Calculated properties

Formula & Symmetry & Case & Theory & Distance between the Ga-Sb neighbours that the load stretches most (at 17.5% shear strain) [Å] & Distance between the Ga-Sb neighbours that the load stretches most (at 21% shear strain) [Å] & Distance between the Ga-Sb neighbours that the load stretches most (at 24.5% shear strain) [Å] & Distance between the Ga-Sb neighbours that the load stretches most (at 28% shear strain) [Å] & Distance between the Ga-Sb neighbours that the load stretches most (at 31.5% shear strain) [Å] & Distance between the Ga-Sb neighbours that the load stretches most (at 35% shear strain) [Å] \\
\hline
gallium(III) arsenide & F4̄3m, #216 & ordered substitutional alloy with Sb occupying 1/8 of the As sites, neutral Ga₈As₇Sb supercell, space group F4̄3m, (111)[112̄] shear, all other stress components relaxed & r²SCAN & 2.611 & 2.622 & 2.633 & 2.647 & 2.664 & 2.683 \\